Simulation summary

[r2SCAN+rVV10] Mo(110)-(2×1) with 0.5 ML of O in threefold hollow sites, surface Mo atom (bonded to 10 Mo, and to O of the adsorbate; 1.2 Å below the adsorbate-free surface's top heavy atom) beside reacted Si(OEt)4 (split into C6H15O3Si (on Mo and O) and C2H5O (on Mo)), coverage 0.89 per nm² (remark: other products may be lower): length of the shortest molybdenum–molybdenum bond = 2.52 Å, Mo-Mo bond length (max) = 3.24 Å, bond length between surface Mo and adsorbate O = 2.35 Å